First-principles data

compound	case	theory	remark	initial-state O 1s binding energy relative to the average for oxygen in the defect-free film [eV]	O 1s BE shift (initial state only, same atom, defective minus pristine) [eV]
InGaZnO$_4$ in a low-density amorphous state at 5.53 g/cm³	O atom (bonded to 2 In, 1 Ga and 1 Zn; 3.95 Å from the defect) at an O vacancy holding one H (charge -1; as H on metal; the missing O was bonded to 4 In; nearest metals In at 1.9 Å, In at 2.0 Å, In at 2.5 Å, In at 2.7 Å and Ga at 3.6 Å)	r²SCAN	not checked against measurements; a learned potential made the glass; metals trap two of the electrons, and in HSE06 such forms are almost never as stable as charge +1; includes a lasting rearrangement of the glass; without the cell's charged background, about 0.2 eV higher per unit of positive charge; with the core hole its sign may differ	0.01	-0.03